r²SCAN+D3(BJ) run on SnH4 (space group I-43m) finished: calculated Eg = 5.99 eV
r²SCAN+D3(BJ)-ATM run on stannite Cu2CdSiTe4 (space group I-42m), +2% biaxial strain in the (110) plane finished: calculated Eg = 0.50 eV
DFT-HSE06 run on Mg₂CdZnO₄ (space group P4̄m2, No. 115), at 8 gigapascals finished: calculated Eg = 3.05 eV
HSEsol run on SrHfPd₂ (space group P4/mmm, No. 123) finished: calculated Eg = 0.00 eV